First-principles data

Q: What does r2SCAN+rVV10 with HSE06 band edges give for barium substituting for cesium (Ba<sub>Cs</sub>) in Cs1 K1 S3 Zr1 (space group C2/c) (remark: further charges may be stable)?
A: The number of unpaired electrons in the +1 charge state is 0.00 and the number of unpaired electrons in the 0 charge state is 1.